Simulation summary

With DD-RSH-CAM, we obtain for gadolinium substituting for titanium in rutile titanium dioxide (remark: this method missed its lab check; 4f levels left out) a transition level below conduction band (+1/-1) of 3.05 eV.

Calculations on Zn migration by the interstitial mechanism in Ta (P42/mnm) with RPBE on r2SCAN geometries (remark: not checked against measurements; activation energies built on it missed their lab check) yield a migration barrier (along [001]) of 0.82 eV and a migration barrier (in all three dimensions) of 0.95 eV.

With transition-state theory on rev-vdW-DF2//r2SCAN+rVV10, we obtain for the reaction NH2(g) + H* → NH3(g) (abstraction by a radical) at a surface N adatom on 2×2-reconstructed InN(0001) surface with N adatoms and H coverage (1.30 nm² cell) (remark: r2SCAN+rVV10 missed its lab check on barriers; the products lie above the transition state; the surface has already gained unpaired spins) a log10 of the rate constant of crossing the barrier in s⁻¹ (from the adsorbed state, 400 °C) of 10.7, a log10 of the rate constant of crossing the barrier in s⁻¹ (from the adsorbed state, 550 °C) of 11.2 and a log10 of the rate constant of crossing the barrier in s⁻¹ (from the adsorbed state, 700 °C) of 11.6.

With RPBE on r2SCAN+rVV10 geometries, we obtain for a parallel-plate capacitor of wurtzite-type AlN(0001) with both Pt(111) plates grounded (8 cation planes thick, fcc Pt strained to fit the film, abrupt single-domain model, with 1/3 N removed for each outermost cation at its top interface) (remark: not checked against measurements; an electrode reconstructed; such voltages were far off in lab checks, mostly with the wrong sign) a built-in voltage (top electron barrier minus bottom, at zero displacement field) of -1.19 V.

Calculations on Pd on Si's site in ZrSiO4 (I41/amd) with DD-RSH-CAM yield a zero phonon line (hole capture at charge -2) of 4.20 eV, a relaxation energy (hole capture at charge -2) of 1.16 eV, a mean phonon energy (hole capture at charge -2) of 71 meV, a lower bound on the Huang Rhys factor (hole capture at charge -2) of 16.4, a classical barrier to nonradiative capture (hole capture at charge -2) of 2.01 eV and an emission peak if radiative (hole capture at charge -2) of 3.05 eV.

With r²SCAN, we obtain for La-for-Ru substitution in a stack of amorphous Al2O3 between Ru(0001) electrodes (in the electrode's outer plane at interface 1, at a site bonded to 1 O + 9 Ru, 10.5×10¹³ per cm²) (remark: one site in one model; only its sign was checked against measurements) a shift of the electron barrier (positive if the effective work function rises) of 0.18 eV.

Calculations on sodium diffusing by the vacancy mechanism in ScAl (#221) (on Sc's site, paired with a vacancy of Sc) with r²SCAN (remark: not checked against measurements) yield a solute-vacancy binding energy (positive if they attract) of 0.04 eV.

With r2SCAN+rVV10, we obtain for the etch step CF4(g) → CF3 (on 1 Ag) + F (on 3 Ag) (CF4 breaking its C-F bond) on pristine Ag(111) surface (1.15 nm² cell) a zero-point correction to the activation barrier (from the adsorbed state) of -0.11 eV, a zero-point correction to the transition-state energy (relative to the separated reactants) of -0.10 eV, a zero-point correction to the adsorption energy before reaction of 0.01 eV and a zero-point correction to the reaction energy (from the separated reactants to the product) of -0.09 eV.

With RPBE on r2SCAN geometries, we obtain for manganese substituting for silicon in molybdenum disilicide (MoSi2) (#139) (remark: not checked against measurements; may not be converged with the cell's size) a solution energy (against bulk Mn and bulk Si) of 1.51 eV.

With r2SCAN+rVV10, we obtain for a C atom (in C2H6GaO; bonded to 2 H, C and Ga) of the adsorbed product of the step O-GaEt2* + H2O → O-GaEt(OH)* + C2H6 (earlier: GaEt3 binds at O-H and loses Et as C2H6) on hydroxylated rutile SnO2(110) with 4.7 terminal and 4.7 bridging OH per nm² (coverage 0.78 per nm²) (remark: the product may have lower forms) a bond length C-H of 1.09 Å, a bond length C-C of 1.53 Å, a bond length C-Ga of 1.95 Å and a height above the adsorbate-free surface's top heavy atom of 2.2 Å.

Calculations on a free-standing 0.48 nm thick (110) film of zirconium disilicide (ZrSi2) (#63) (8 atomic layers, both faces Si-terminated and cut 0.37 Å above the next Si layer) with RPBE on rescaled r2SCAN geometries (remark: this method missed its lab check on elements' work functions; partly reconstructed from the ideal cut) yield a work function of 4.53 eV.

With HSE06, we obtain for a Si vacancy with added 2 H near the interface of HfO2/SiO2 on Si(001) (3.0 Å into the Si from interface 1, the upper (001) face of Si against SiO2) (remark: one site in one model; this method missed its lab check) an isotropic Si-29 hyperfine coupling of the atom with the most spin (charge state -1) of -413.7 MHz.